Computed values

Formula; System; Functional; Remark; Result
hexagonal La₂O₃; C on the O site, net spin 0 μB at charge +6 and 1 μB at charge +5, in a metastable form at charge +5; r2SCAN + one-dimensional multiphonon theory with HSE06 coupling; "it has rearranged away from the named sites; one charge is never the lowest (negative U); an unsure charge correction; one vibration describes it poorly; from an extrapolated curve; other routes probably dominate; such values missed their lab check badly, and real capture can be far faster"; direct NMP electron capture cross section, 300 K, charge state +6 1.1e-16 cm²
reaction SiH4* → SiH3* + H* on Si-terminated PtSi(011) (axes b < a < c) precovered with 3.8 CH2CHCH2 per nm²; 1.58 nm² cell; harmonic transition-state theory on optB88-vdW//rev-vdW-DF2; "the same calculation in rev-vdW-DF2 missed its lab check on clean surfaces' barriers; the barrier may be too low, as DFT didn't follow the whole path"; "log10(k1/s⁻¹), forward step, T = 200 °C 3.1; log10(k1/s⁻¹), forward step, T = 300 °C 4.3; log10(k1/s⁻¹), forward step, T = 400 °C 5.2; 300 °C reverse rate constant per site at unit coverages, log10(k/s⁻¹) -0.2; log10 of the reactive sticking coefficient at 300 °C, neglecting site blocking by the layer -6.6"